Relaxed structures from a DFT study of the ligand transfer Cl* + Zn(CH3)2 → CH3* + ZnCl(CH3), which hands CH3 to a top Hf atom (originally bonded to 4 O and 3 Cl) on chlorinated monoclinic HfO2(-111), with 9.2 Cl per nm²

They can include metastable forms and reference structures, such as a clean host or a free molecule. Learned potentials proposed many of the starting structures, and made any amorphous part.

A slab (C2Cl24H6Hf36O60Zn), relaxed in r2SCAN+rVV10 with the first 42 atoms held:
129
Lattice="11.8704 0 0 -4.9449 11.0328 0 0 0 27.5" pbc="T T F"
Cl 4.511 2.11 6
Cl -1.092 5.788 6.001
Cl 5.171 9.465 6
Cl -0.351 2.509 6.469
Cl 5.913 6.187 6.468
Cl 0.31 9.863 6.469
Cl 7.944 3.608 6.684
Cl 2.34 7.286 6.684
Cl -3.265 10.963 6.684
Cl 7.888 0.628 6.99
Cl 2.283 4.305 6.99
Cl -3.322 7.982 6.99
O 10.39 0.469 8.192
Hf 9.594 2.335 8.177
O 4.785 4.146 8.191
Hf 3.989 6.012 8.177
O -0.821 7.824 8.192
Hf -1.616 9.69 8.177
Hf 3.752 2.41 8.281
Hf -1.853 6.087 8.281
Hf 4.413 9.765 8.281
O 4.139 0.48 8.472
O -1.466 4.158 8.473
O 4.799 7.835 8.473
Hf 6.124 0.074 8.667
Hf 0.519 3.752 8.666
Hf 6.784 7.429 8.666
O 1.78 2.051 8.759
O 8.045 5.729 8.76
O 2.44 9.406 8.759
Hf 0.452 0.42 8.874
Hf 6.717 4.098 8.874
Hf 1.112 7.775 8.874
O 5.896 2.092 9.122
O 0.29 5.77 9.121
O 6.556 9.447 9.121
O -0.585 2.196 9.509
O 5.681 5.873 9.509
O 0.076 9.551 9.509
O 8.383 2.891 9.671
O 2.777 6.569 9.671
O -2.828 10.246 9.671
O 3.76 2.922 10.388
O -1.846 6.598 10.388
O 4.421 10.276 10.389
O 6.624 0.191 10.747
O 1.018 3.868 10.748
O 7.284 7.545 10.747
O 0.229 0.289 10.986
O 6.495 3.967 10.985
O 0.889 7.644 10.985
Hf 5.437 2.033 11.284
Hf -0.167 5.71 11.284
Hf 6.1 9.386 11.282
O 4.191 0.409 11.449
O 4.852 7.765 11.45
O -1.414 4.086 11.451
Hf -0.273 2.315 11.623
Hf 5.992 5.993 11.623
Hf 0.387 9.67 11.622
Hf 8.527 3.477 11.668
Hf 2.922 7.155 11.667
Hf -2.683 10.832 11.667
O 9.672 1.69 11.829
O 4.067 5.37 11.828
O -1.538 9.047 11.827
Hf 8.427 0.062 11.979
Hf 2.825 3.74 11.982
Hf -2.78 7.417 11.982
O 1.755 1.82 12.296
O 8.019 5.497 12.297
O 2.415 9.175 12.293
O 7.238 1.908 12.517
O 1.634 5.586 12.516
O -3.972 9.263 12.516
O 4.497 2.844 12.884
O -1.109 6.521 12.883
O 5.156 10.195 12.884
O -0.123 2.904 13.643
O 6.141 6.584 13.644
O 0.538 10.263 13.64
O -2.365 10.941 13.75
O 8.844 3.583 13.751
O 3.241 7.265 13.752
O 7.977 0 14.144
O 2.371 3.679 14.146
O -3.235 7.356 14.146
Hf 1.549 1.678 14.412
Hf 7.812 5.355 14.413
Hf 2.206 9.033 14.41
O 0.208 0.06 14.501
O 6.473 3.735 14.508
O 0.867 7.412 14.504
Hf 7.731 2.022 14.572
Hf 2.126 5.701 14.571
Hf -3.478 9.377 14.571
O 9.716 1.62 14.814
O 4.111 5.302 14.812
O -1.492 8.978 14.804
Hf 4.5 3.371 14.995
Hf -1.105 7.047 14.993
Hf 5.162 10.721 14.98
O 3.466 1.629 15.112
Hf -1.354 3.443 15.138
O -2.14 5.306 15.111
Hf 4.912 7.122 15.141
O 4.119 8.985 15.126
Hf -0.692 10.798 15.136
Cl 5.986 1.467 16.27
Cl 0.379 5.143 16.265
Cl 6.642 8.829 16.262
Cl 0.314 2.166 16.606
Cl 6.584 5.849 16.604
Cl 0.976 9.521 16.597
Cl 8.59 3.263 16.811
Cl 2.976 6.934 16.812
Cl -2.62 10.614 16.808
Cl 9.385 0.003 17.289
Cl 3.784 3.667 17.288
Cl -1.82 7.346 17.286
H 5.259 7.406 18.782
H 1.904 10.969 19.23
H 6.133 8.841 19.332
C 5.286 8.185 19.548
Zn 3.64 9.175 19.626
H 1.115 9.455 19.695
C 1.976 10.1 19.889
H 5.49 7.684 20.498
H 1.892 10.456 20.919

A slab (C2Cl24H6Hf36O60Zn), relaxed in r2SCAN+rVV10 with the first 42 atoms held:
129
Lattice="11.8704 0 0 -4.9449 11.0328 0 0 0 27.5" pbc="T T F"
Cl 4.511 2.11 6
Cl -1.092 5.788 6.001
Cl 5.171 9.465 6
Cl -0.351 2.509 6.469
Cl 5.913 6.187 6.468
Cl 0.31 9.863 6.469
Cl 7.944 3.608 6.684
Cl 2.34 7.286 6.684
Cl -3.265 10.963 6.684
Cl 7.888 0.628 6.99
Cl 2.283 4.305 6.99
Cl -3.322 7.982 6.99
O 10.39 0.469 8.192
Hf 9.594 2.335 8.177
O 4.785 4.146 8.191
Hf 3.989 6.012 8.177
O -0.821 7.824 8.192
Hf -1.616 9.69 8.177
Hf 3.752 2.41 8.281
Hf -1.853 6.087 8.281
Hf 4.413 9.765 8.281
O 4.139 0.48 8.472
O -1.466 4.158 8.473
O 4.799 7.835 8.473
Hf 6.124 0.074 8.667
Hf 0.519 3.752 8.666
Hf 6.784 7.429 8.666
O 1.78 2.051 8.759
O 8.045 5.729 8.76
O 2.44 9.406 8.759
Hf 0.452 0.42 8.874
Hf 6.717 4.098 8.874
Hf 1.112 7.775 8.874
O 5.896 2.092 9.122
O 0.29 5.77 9.121
O 6.556 9.447 9.121
O -0.585 2.196 9.509
O 5.681 5.873 9.509
O 0.076 9.551 9.509
O 8.383 2.891 9.671
O 2.777 6.569 9.671
O -2.828 10.246 9.671
O 3.76 2.923 10.388
O -1.846 6.598 10.388
O 4.421 10.277 10.389
O 6.624 0.19 10.747
O 1.018 3.868 10.747
O 7.284 7.546 10.747
O 0.229 0.289 10.986
O 6.495 3.967 10.986
O 0.89 7.644 10.985
Hf 5.438 2.033 11.285
Hf -0.167 5.71 11.283
Hf 6.1 9.386 11.282
O 4.191 0.41 11.449
O 4.852 7.765 11.45
O -1.414 4.086 11.451
Hf -0.273 2.315 11.622
Hf 5.992 5.993 11.623
Hf 0.387 9.67 11.622
Hf 8.527 3.477 11.668
Hf 2.923 7.155 11.667
Hf -2.682 10.833 11.667
O 9.672 1.69 11.829
O 4.067 5.37 11.829
O -1.538 9.047 11.827
Hf 8.427 0.062 11.98
Hf 2.824 3.739 11.982
Hf -2.781 7.417 11.981
O 1.755 1.821 12.295
O 8.02 5.496 12.296
O 2.415 9.175 12.294
O 7.237 1.907 12.517
O 1.634 5.586 12.517
O -3.972 9.264 12.516
O 4.496 2.844 12.884
O -1.108 6.522 12.881
O 5.156 10.195 12.885
O -0.124 2.904 13.643
O 6.141 6.584 13.643
O 0.538 10.263 13.64
O 8.843 3.581 13.751
O 3.241 7.265 13.752
O -2.364 10.942 13.75
O 7.977 0.001 14.145
O 2.37 3.679 14.146
O -3.234 7.356 14.143
Hf 1.55 1.678 14.412
Hf 7.812 5.355 14.413
Hf 2.206 9.033 14.411
O 0.209 0.059 14.503
O 6.472 3.734 14.509
O 0.868 7.412 14.503
Hf 7.73 2.022 14.573
Hf 2.126 5.701 14.571
Hf -3.476 9.377 14.571
O 9.716 1.619 14.816
O 4.11 5.302 14.812
O -1.491 8.978 14.804
Hf 4.5 3.371 14.995
Hf -1.105 7.047 14.989
Hf 5.163 10.721 14.98
O 3.466 1.629 15.115
Hf -1.353 3.442 15.137
O -2.139 5.304 15.105
Hf 4.912 7.122 15.141
O 4.118 8.986 15.127
Hf -0.692 10.799 15.137
Cl 5.987 1.466 16.272
Cl 0.377 5.146 16.267
Cl 6.643 8.826 16.257
Cl 0.317 2.168 16.606
Cl 6.583 5.849 16.603
Cl 0.974 9.52 16.599
Cl 8.59 3.263 16.812
Cl 2.976 6.936 16.813
Cl -2.62 10.611 16.809
Cl 3.781 3.67 17.288
Cl -1.835 7.34 17.277
Cl 4.455 11.031 17.294
H 5.181 7.162 18.982
H 6.124 8.652 19.154
H 1.968 10.932 19.249
C 5.294 8.076 19.57
Zn 3.671 9.104 19.635
H 1.154 9.432 19.712
C 2.027 10.06 19.904
H 5.584 7.767 20.578
H 1.954 10.414 20.936

A slab (C2Cl24H6Hf36O60Zn), relaxed in r2SCAN+rVV10 with the first 42 atoms held:
129
Lattice="11.8704 0 0 -4.9449 11.0328 0 0 0 27.5" pbc="T T F"
Cl 4.511 2.11 6
Cl -1.092 5.788 6.001
Cl 5.171 9.465 6
Cl -0.351 2.509 6.469
Cl 5.913 6.187 6.468
Cl 0.31 9.863 6.469
Cl 7.944 3.608 6.684
Cl 2.34 7.286 6.684
Cl -3.265 10.963 6.684
Cl 7.888 0.628 6.99
Cl 2.283 4.305 6.99
Cl -3.322 7.982 6.99
O 10.39 0.469 8.192
Hf 9.594 2.335 8.177
O 4.785 4.146 8.191
Hf 3.989 6.012 8.177
O -0.821 7.824 8.192
Hf -1.616 9.69 8.177
Hf 3.752 2.41 8.281
Hf -1.853 6.087 8.281
Hf 4.413 9.765 8.281
O 4.139 0.48 8.472
O -1.466 4.158 8.473
O 4.799 7.835 8.473
Hf 6.124 0.074 8.667
Hf 0.519 3.752 8.666
Hf 6.784 7.429 8.666
O 1.78 2.051 8.759
O 8.045 5.729 8.76
O 2.44 9.406 8.759
Hf 0.452 0.42 8.874
Hf 6.717 4.098 8.874
Hf 1.112 7.775 8.874
O 5.896 2.092 9.122
O 0.29 5.77 9.121
O 6.556 9.447 9.121
O -0.585 2.196 9.509
O 5.681 5.873 9.509
O 0.076 9.551 9.509
O 8.383 2.891 9.671
O 2.777 6.569 9.671
O -2.828 10.246 9.671
O 3.76 2.922 10.388
O -1.846 6.598 10.389
O 4.421 10.276 10.389
O 6.624 0.19 10.747
O 1.019 3.868 10.748
O 7.284 7.545 10.747
O 0.229 0.289 10.986
O 6.495 3.967 10.986
O 0.89 7.644 10.985
Hf 5.438 2.033 11.284
Hf -0.167 5.71 11.284
Hf 6.1 9.386 11.282
O 4.192 0.41 11.449
O -1.413 4.086 11.452
O 4.852 7.765 11.451
Hf -0.273 2.315 11.623
Hf 5.993 5.993 11.624
Hf 0.387 9.67 11.622
Hf 8.527 3.477 11.668
Hf 2.923 7.154 11.667
Hf -2.682 10.833 11.667
O 9.672 1.69 11.829
O 4.067 5.369 11.829
O -1.538 9.047 11.828
Hf 8.427 0.062 11.979
Hf 2.825 3.739 11.982
Hf -2.78 7.416 11.982
O 1.755 1.82 12.295
O 8.02 5.497 12.296
O 2.415 9.175 12.293
O 7.238 1.908 12.517
O 1.634 5.586 12.517
O -3.972 9.264 12.516
O 4.497 2.843 12.884
O -1.107 6.522 12.883
O 5.156 10.196 12.884
O -0.123 2.905 13.643
O 6.141 6.582 13.643
O 0.538 10.262 13.64
O -2.365 10.942 13.749
O 8.844 3.583 13.752
O 3.241 7.264 13.752
O 7.977 0.001 14.142
O 2.371 3.679 14.146
O -3.234 7.356 14.146
Hf 1.549 1.678 14.412
Hf 7.813 5.355 14.414
Hf 2.206 9.033 14.409
O 0.208 0.06 14.501
O 6.473 3.734 14.509
O 0.869 7.412 14.507
Hf 7.731 2.022 14.573
Hf 2.126 5.7 14.571
Hf -3.477 9.378 14.57
O 9.717 1.62 14.814
O 4.11 5.302 14.814
O -1.492 8.978 14.804
Hf 4.5 3.37 14.995
Hf -1.105 7.047 14.994
Hf 5.162 10.721 14.979
O 3.465 1.629 15.114
Hf -1.353 3.443 15.138
O -2.139 5.306 15.111
Hf 4.912 7.122 15.141
O 4.119 8.985 15.123
Hf -0.692 10.798 15.136
Cl 5.987 1.465 16.269
Cl 0.381 5.144 16.267
Cl 6.642 8.829 16.257
Cl 0.313 2.165 16.607
Cl 6.586 5.851 16.604
Cl 0.975 9.519 16.598
Cl 8.59 3.263 16.81
Cl 2.985 6.934 16.818
Cl -2.621 10.612 16.808
Cl 9.378 0 17.286
Cl 3.782 3.661 17.288
Cl -1.821 7.345 17.286
H 5.369 7.311 18.933
H 6.187 8.865 19.166
H 1.912 10.852 19.322
C 5.408 8.207 19.558
Zn 3.712 9.107 19.642
H 1.178 9.279 19.661
C 2.006 9.943 19.921
H 5.724 7.884 20.554
H 1.883 10.221 20.971

A slab (CCl23H3Hf36O60), relaxed in r2SCAN+rVV10 with the first 42 atoms held:
123
Lattice="11.8704 0 0 -4.9449 11.0328 0 0 0 27.5" pbc="T T F"
Cl 4.511 2.11 6
Cl -1.092 5.788 6.001
Cl 5.171 9.465 6
Cl -0.351 2.509 6.469
Cl 5.913 6.187 6.468
Cl 0.31 9.863 6.469
Cl 7.944 3.608 6.684
Cl 2.34 7.286 6.684
Cl -3.265 10.963 6.684
Cl 7.888 0.628 6.99
Cl 2.283 4.305 6.99
Cl -3.322 7.982 6.99
O 10.39 0.469 8.192
Hf 9.594 2.335 8.177
O 4.785 4.146 8.191
Hf 3.989 6.012 8.177
O -0.821 7.824 8.192
Hf -1.616 9.69 8.177
Hf 3.752 2.41 8.281
Hf -1.853 6.087 8.281
Hf 4.413 9.765 8.281
O 4.139 0.48 8.472
O -1.466 4.158 8.473
O 4.799 7.835 8.473
Hf 6.124 0.074 8.667
Hf 0.519 3.752 8.666
Hf 6.784 7.429 8.666
O 1.78 2.051 8.759
O 8.045 5.729 8.76
O 2.44 9.406 8.759
Hf 0.452 0.42 8.874
Hf 6.717 4.098 8.874
Hf 1.112 7.775 8.874
O 5.896 2.092 9.122
O 0.29 5.77 9.121
O 6.556 9.447 9.121
O -0.585 2.196 9.509
O 5.681 5.873 9.509
O 0.076 9.551 9.509
O 8.383 2.891 9.671
O 2.777 6.569 9.671
O -2.828 10.246 9.671
O 3.757 2.922 10.393
O -1.841 6.596 10.391
O 4.423 10.278 10.392
O 6.623 0.193 10.746
O 7.288 7.547 10.748
O 1.021 3.87 10.751
O 0.227 0.288 10.988
O 6.497 3.965 10.987
O 0.887 7.645 10.983
Hf 5.436 2.035 11.28
Hf -0.158 5.71 11.289
Hf 6.099 9.381 11.287
O 4.853 7.762 11.437
O 4.189 0.41 11.451
O -1.411 4.086 11.453
Hf -0.272 2.315 11.623
Hf 5.991 5.994 11.63
Hf 0.383 9.673 11.618
Hf 8.53 3.476 11.667
Hf 2.921 7.15 11.659
Hf -2.685 10.834 11.667
O 9.676 1.685 11.835
O 4.068 5.365 11.816
O -1.541 9.048 11.828
Hf 8.428 0.059 11.979
Hf 2.819 3.749 11.992
Hf -2.781 7.415 11.98
O 1.753 1.821 12.299
O 8.028 5.494 12.294
O 2.407 9.178 12.286
O 7.24 1.904 12.516
O 1.644 5.598 12.523
O -3.974 9.265 12.517
O 4.496 2.838 12.886
O -1.099 6.529 12.887
O 5.141 10.163 12.902
O -0.126 2.902 13.644
O 6.135 6.569 13.64
O 0.532 10.261 13.642
O 3.265 7.283 13.724
O 8.849 3.581 13.751
O -2.373 10.94 13.753
O -3.236 7.356 14.142
O 3.035 11.03 14.147
O 2.37 3.683 14.158
Hf 1.54 1.68 14.414
Hf 7.804 5.359 14.407
Hf 2.203 9.034 14.394
O 0.196 0.056 14.517
O 6.481 3.725 14.504
O 0.885 7.418 14.537
Hf 7.737 2.021 14.568
Hf 2.175 5.726 14.611
Hf -3.486 9.376 14.569
O 9.72 1.615 14.821
O 4.149 5.274 14.77
O -1.498 8.975 14.807
Hf 4.508 3.352 14.973
Hf -1.103 7.044 14.985
Hf 5.143 10.712 15.002
O 3.456 1.622 15.122
Hf -1.355 3.443 15.137
O -2.142 5.307 15.108
Hf 4.864 7.124 15.148
Hf -0.703 10.795 15.135
O 4.06 8.983 15.221
Cl 5.988 1.459 16.259
Cl 0.38 5.164 16.271
Cl 6.63 8.811 16.252
Cl 0.324 2.184 16.609
Cl 6.577 5.837 16.604
Cl 0.971 9.528 16.613
C 3.064 6.825 16.686
Cl 8.592 3.26 16.813
Cl -2.628 10.605 16.813
H 2.472 7.653 17.065
H 2.707 5.91 17.165
H 4.031 6.93 17.233
Cl 9.431 0.008 17.316
Cl 3.803 3.642 17.296
Cl -1.836 7.341 17.282

A slab (C2Cl24H6Hf36O60Zn), relaxed in r2SCAN+rVV10 with the first 42 atoms held:
129
Lattice="11.8704 0 0 -4.9449 11.0328 0 0 0 27.5" pbc="T T F"
Cl 4.511 2.11 6
Cl -1.092 5.788 6.001
Cl 5.171 9.465 6
Cl -0.351 2.509 6.469
Cl 5.913 6.187 6.468
Cl 0.31 9.863 6.469
Cl 7.944 3.608 6.684
Cl 2.34 7.286 6.684
Cl -3.265 10.963 6.684
Cl 7.888 0.628 6.99
Cl 2.283 4.305 6.99
Cl -3.322 7.982 6.99
O 10.39 0.469 8.192
Hf 9.594 2.335 8.177
O 4.785 4.146 8.191
Hf 3.989 6.012 8.177
O -0.821 7.824 8.192
Hf -1.616 9.69 8.177
Hf 3.752 2.41 8.281
Hf -1.853 6.087 8.281
Hf 4.413 9.765 8.281
O 4.139 0.48 8.472
O -1.466 4.158 8.473
O 4.799 7.835 8.473
Hf 6.124 0.074 8.667
Hf 0.519 3.752 8.666
Hf 6.784 7.429 8.666
O 1.78 2.051 8.759
O 8.045 5.729 8.76
O 2.44 9.406 8.759
Hf 0.452 0.42 8.874
Hf 6.717 4.098 8.874
Hf 1.112 7.775 8.874
O 5.896 2.092 9.122
O 0.29 5.77 9.121
O 6.556 9.447 9.121
O -0.585 2.196 9.509
O 5.681 5.873 9.509
O 0.076 9.551 9.509
O 8.383 2.891 9.671
O 2.777 6.569 9.671
O -2.828 10.246 9.671
O 3.76 2.922 10.388
O -1.846 6.598 10.388
O 4.421 10.276 10.389
O 6.624 0.191 10.747
O 1.018 3.868 10.747
O 7.284 7.546 10.747
O 0.229 0.289 10.985
O 6.495 3.967 10.985
O 0.889 7.644 10.985
Hf 5.437 2.033 11.284
Hf -0.167 5.71 11.284
Hf 6.1 9.386 11.282
O 4.191 0.409 11.449
O -1.414 4.086 11.452
O 4.852 7.765 11.45
Hf -0.273 2.315 11.623
Hf 5.993 5.993 11.623
Hf 0.387 9.67 11.621
Hf 8.527 3.477 11.668
Hf 2.923 7.155 11.667
Hf -2.683 10.833 11.667
O 9.672 1.69 11.83
O 4.068 5.369 11.829
O -1.538 9.047 11.828
Hf 8.427 0.062 11.979
Hf 2.825 3.739 11.982
Hf -2.78 7.417 11.982
O 1.755 1.821 12.295
O 8.019 5.497 12.296
O 2.415 9.175 12.293
O 7.238 1.908 12.517
O 1.634 5.586 12.515
O -3.972 9.264 12.516
O 4.497 2.843 12.884
O -1.109 6.52 12.883
O 5.156 10.195 12.884
O -0.124 2.904 13.643
O 6.141 6.584 13.643
O 0.538 10.263 13.639
O -2.365 10.942 13.75
O 8.845 3.583 13.752
O 3.241 7.265 13.751
O 7.977 0 14.144
O 2.37 3.679 14.146
O -3.235 7.356 14.146
Hf 1.549 1.678 14.412
Hf 7.812 5.355 14.414
Hf 2.206 9.033 14.41
O 0.208 0.06 14.502
O 6.473 3.735 14.508
O 0.867 7.412 14.504
Hf 7.731 2.022 14.573
Hf 2.126 5.701 14.57
Hf -3.477 9.378 14.571
O 9.716 1.62 14.816
O 4.11 5.302 14.813
O -1.492 8.978 14.804
Hf 4.5 3.37 14.995
Hf -1.105 7.047 14.993
Hf 5.162 10.721 14.98
O 3.465 1.63 15.114
Hf -1.354 3.443 15.138
O -2.141 5.306 15.112
Hf 4.912 7.121 15.141
O 4.119 8.985 15.125
Hf -0.692 10.799 15.136
Cl 5.987 1.467 16.27
Cl 0.38 5.143 16.265
Cl 6.643 8.828 16.26
Cl 0.314 2.166 16.607
Cl 6.585 5.85 16.603
Cl 0.976 9.522 16.596
Cl 8.589 3.262 16.811
Cl 2.974 6.934 16.811
Cl -2.62 10.613 16.808
Cl 3.786 3.669 17.289
Cl -1.817 7.346 17.286
Cl 4.442 11.031 17.291
H 5.21 7.26 18.874
H 6.117 8.74 19.226
H 1.934 10.951 19.287
C 5.28 8.116 19.551
Zn 3.639 9.115 19.625
H 1.117 9.423 19.64
C 1.979 10.044 19.894
H 5.533 7.717 20.537
H 1.871 10.339 20.941

A slab (C2Cl24H6Hf36O60Zn), relaxed in r2SCAN+rVV10 with the first 42 atoms held:
129
Lattice="11.8704 0 0 -4.9449 11.0328 0 0 0 27.5" pbc="T T F"
Cl 4.511 2.11 6
Cl -1.092 5.788 6.001
Cl 5.171 9.465 6
Cl -0.351 2.509 6.469
Cl 5.913 6.187 6.468
Cl 0.31 9.863 6.469
Cl 7.944 3.608 6.684
Cl 2.34 7.286 6.684
Cl -3.265 10.963 6.684
Cl 7.888 0.628 6.99
Cl 2.283 4.305 6.99
Cl -3.322 7.982 6.99
O 10.39 0.469 8.192
Hf 9.594 2.335 8.177
O 4.785 4.146 8.191
Hf 3.989 6.012 8.177
O -0.821 7.824 8.192
Hf -1.616 9.69 8.177
Hf 3.752 2.41 8.281
Hf -1.853 6.087 8.281
Hf 4.413 9.765 8.281
O 4.139 0.48 8.472
O -1.466 4.158 8.473
O 4.799 7.835 8.473
Hf 6.124 0.074 8.667
Hf 0.519 3.752 8.666
Hf 6.784 7.429 8.666
O 1.78 2.051 8.759
O 8.045 5.729 8.76
O 2.44 9.406 8.759
Hf 0.452 0.42 8.874
Hf 6.717 4.098 8.874
Hf 1.112 7.775 8.874
O 5.896 2.092 9.122
O 0.29 5.77 9.121
O 6.556 9.447 9.121
O -0.585 2.196 9.509
O 5.681 5.873 9.509
O 0.076 9.551 9.509
O 8.383 2.891 9.671
O 2.777 6.569 9.671
O -2.828 10.246 9.671
O 3.759 2.922 10.388
O -1.845 6.598 10.388
O 4.42 10.276 10.389
O 6.625 0.19 10.747
O 1.019 3.868 10.747
O 7.284 7.545 10.747
O 0.229 0.289 10.985
O 6.495 3.967 10.986
O 0.89 7.644 10.986
Hf 5.438 2.033 11.284
Hf -0.166 5.71 11.284
Hf 6.099 9.387 11.282
O 4.192 0.409 11.45
O -1.414 4.087 11.45
O 4.852 7.765 11.451
Hf -0.273 2.315 11.622
Hf 5.993 5.993 11.623
Hf 0.387 9.67 11.623
Hf 8.528 3.477 11.667
Hf 2.922 7.155 11.668
Hf -2.682 10.833 11.666
O 9.672 1.69 11.83
O 4.067 5.37 11.828
O -1.538 9.047 11.829
Hf 8.427 0.062 11.981
Hf 2.824 3.74 11.982
Hf -2.78 7.416 11.981
O 1.755 1.82 12.294
O 8.02 5.497 12.296
O 2.415 9.175 12.296
O 7.238 1.907 12.517
O 1.634 5.587 12.517
O -3.971 9.264 12.514
O 4.496 2.844 12.883
O -1.107 6.521 12.883
O 5.156 10.196 12.885
O -0.124 2.906 13.64
O 6.141 6.583 13.642
O 0.538 10.261 13.643
O -2.363 10.942 13.749
O 8.844 3.583 13.751
O 3.24 7.265 13.752
O 7.977 0 14.146
O 2.369 3.679 14.146
O -3.233 7.356 14.143
Hf 1.548 1.679 14.41
Hf 7.811 5.355 14.413
Hf 2.207 9.032 14.414
O 0.209 0.061 14.5
O 6.473 3.734 14.508
O 0.867 7.414 14.508
Hf 7.731 2.023 14.572
Hf 2.126 5.701 14.574
Hf -3.476 9.378 14.565
O 9.716 1.62 14.815
O 4.111 5.3 14.806
O -1.493 8.978 14.81
Hf 4.5 3.37 14.994
Hf -1.107 7.046 14.993
Hf 5.163 10.721 14.982
O 3.465 1.628 15.113
Hf -1.352 3.443 15.137
O -2.141 5.305 15.11
Hf 4.911 7.12 15.14
O 4.12 8.985 15.125
Hf -0.693 10.798 15.137
Cl 6.648 8.824 16.248
Cl 5.987 1.466 16.268
Cl 0.376 5.15 16.27
Cl 0.317 2.171 16.598
Cl 6.579 5.846 16.603
Cl 0.972 9.52 16.609
Cl 8.59 3.261 16.811
Cl 2.982 6.931 16.81
Cl -2.624 10.617 16.812
Cl 3.775 3.661 17.284
Cl -1.845 7.344 17.283
Cl 4.461 11.023 17.298
H 5.121 8.173 18.8
H 6.786 7.664 19.141
H 1.088 1.128 19.371
C 5.965 8.298 19.485
H -0.594 1.63 19.576
Zn 6.492 10.143 19.616
C 0.161 0.912 19.907
H 5.65 7.922 20.462
H 0.348 1.088 20.969

A slab (C2Cl24H6Hf36O60Zn), relaxed in r2SCAN+rVV10 with the first 42 atoms held:
129
Lattice="11.8704 0 0 -4.9449 11.0328 0 0 0 27.5" pbc="T T F"
Cl 4.511 2.11 6
Cl -1.092 5.788 6.001
Cl 5.171 9.465 6
Cl -0.351 2.509 6.469
Cl 5.913 6.187 6.468
Cl 0.31 9.863 6.469
Cl 7.944 3.608 6.684
Cl 2.34 7.286 6.684
Cl -3.265 10.963 6.684
Cl 7.888 0.628 6.99
Cl 2.283 4.305 6.99
Cl -3.322 7.982 6.99
O 10.39 0.469 8.192
Hf 9.594 2.335 8.177
O 4.785 4.146 8.191
Hf 3.989 6.012 8.177
O -0.821 7.824 8.192
Hf -1.616 9.69 8.177
Hf 3.752 2.41 8.281
Hf -1.853 6.087 8.281
Hf 4.413 9.765 8.281
O 4.139 0.48 8.472
O -1.466 4.158 8.473
O 4.799 7.835 8.473
Hf 6.124 0.074 8.667
Hf 0.519 3.752 8.666
Hf 6.784 7.429 8.666
O 1.78 2.051 8.759
O 8.045 5.729 8.76
O 2.44 9.406 8.759
Hf 0.452 0.42 8.874
Hf 6.717 4.098 8.874
Hf 1.112 7.775 8.874
O 5.896 2.092 9.122
O 0.29 5.77 9.121
O 6.556 9.447 9.121
O -0.585 2.196 9.509
O 5.681 5.873 9.509
O 0.076 9.551 9.509
O 8.383 2.891 9.671
O 2.777 6.569 9.671
O -2.828 10.246 9.671
O 3.76 2.921 10.389
O -1.846 6.599 10.388
O 4.42 10.276 10.389
O 6.624 0.19 10.747
O 1.019 3.868 10.747
O 7.284 7.546 10.747
O 0.23 0.289 10.985
O 6.494 3.966 10.985
O 0.89 7.645 10.986
Hf 5.439 2.031 11.282
Hf -0.168 5.711 11.284
Hf 6.099 9.388 11.284
O 4.192 0.41 11.452
O -1.413 4.087 11.451
O 4.852 7.764 11.451
Hf -0.273 2.315 11.622
Hf 5.992 5.993 11.622
Hf 0.388 9.67 11.623
Hf 8.528 3.477 11.666
Hf 2.923 7.155 11.668
Hf -2.683 10.832 11.668
O 9.672 1.692 11.828
O 4.067 5.368 11.83
O -1.538 9.047 11.828
Hf 8.43 0.061 11.982
Hf 2.822 3.74 11.98
Hf -2.781 7.418 11.981
O 1.755 1.82 12.296
O 8.02 5.498 12.293
O 2.415 9.174 12.297
O 7.239 1.908 12.516
O 1.632 5.586 12.517
O -3.972 9.264 12.518
O 4.497 2.843 12.884
O -1.109 6.522 12.883
O 5.158 10.2 12.884
O -0.122 2.905 13.642
O 6.141 6.583 13.641
O 0.537 10.259 13.642
O 8.846 3.586 13.749
O 3.24 7.26 13.751
O -2.367 10.941 13.752
O 7.976 0.001 14.146
O 2.372 3.679 14.144
O -3.236 7.356 14.145
Hf 1.546 1.677 14.412
Hf 7.815 5.356 14.408
Hf 2.207 9.032 14.415
O 0.208 0.058 14.511
O 6.474 3.737 14.5
O 0.868 7.414 14.51
Hf 7.732 2.022 14.57
Hf 2.127 5.7 14.572
Hf -3.48 9.377 14.575
O 9.717 1.624 14.807
O 4.112 5.298 14.817
O -1.494 8.978 14.808
Hf 4.502 3.366 14.98
Hf -1.105 7.048 14.993
Hf 5.159 10.725 14.995
O 3.461 1.63 15.116
Hf -1.353 3.444 15.136
O -2.139 5.306 15.111
Hf 4.914 7.12 15.138
O 4.126 8.983 15.11
Hf -0.693 10.799 15.137
Cl 5.98 1.476 16.256
Cl 0.381 5.145 16.267
Cl 6.644 8.822 16.272
Cl 0.312 2.167 16.607
Cl 6.587 5.843 16.599
Cl 0.974 9.53 16.607
Cl 8.591 3.262 16.811
Cl 2.982 6.942 16.808
Cl -2.619 10.614 16.812
Cl 3.769 3.66 17.289
Cl -1.829 7.341 17.285
Cl 4.428 11.021 17.284
H 7.109 1.774 19.047
H 4.768 6.132 19.156
H 5.385 1.459 19.296
C 6.243 2.031 19.662
Zn 5.864 3.915 19.668
H 6.442 6.389 19.673
C 5.539 5.8 19.855
H 6.456 1.689 20.679
H 5.193 6.036 20.865
